First-principles data

Q: What does PBE give for Pb<sub>6</sub>SiO<sub>8</sub> (P6<sub>3</sub>mc) (remark: doubtful: it includes the strain energy of another functional's geometry)?
A: The E<sub>form</sub> is -1.37 eV/atom.

Q: What does PET-OMat-S (machine-learned potential) give for ordered Ge<sub>0.5</sub>Si<sub>0.5</sub>O<sub>2</sub> (Cmmm) ((001) biaxial strain, ε<sub>∥</sub> = +2%, ε<sub>⊥</sub> = 0) (remark: without LO-TO splitting)?
A: The highest optical phonon frequency at Γ is 794 cm⁻¹.